Computed values

[DFT-r2SCAN] SrSbO2F [P2_1/m, No. 11]: constant-volume specific heat (Cv, 298 K) = 0.405 J/g·K
[DFT-r2SCAN] NaHgF3 [P213]: constant-volume specific heat (Cv, 298 K) = 0.407 J/g·K
[r2SCAN+U] Sr2Mn3H2P4O16 [P2_1/c, No. 14]: constant-volume specific heat (Cv, 298 K) = 0.602 J/g·K
[DFT-r2SCAN] TiSrN2 [P4/nmm, No. 129]: constant-volume specific heat (Cv, 298 K) = 0.471 J/g·K
[r2SCAN+rVV10] BPSe4 [I222, No. 23]: constant-volume specific heat (Cv, 298 K) = 0.355 J/g·K
[DFT-r2SCAN] BaCuInF7 [C2/c]: constant-volume specific heat (Cv, 298 K) = 0.483 J/g·K
[r2SCAN+rVV10] SnSr3Se4 [Pmm2, No. 25]: constant-volume specific heat (Cv, 298 K) = 0.278 J/g·K
[DFT-r2SCAN] Sr3B2N4 [Pm-3m]: constant-volume specific heat (Cv, 298 K) = 0.491 J/g·K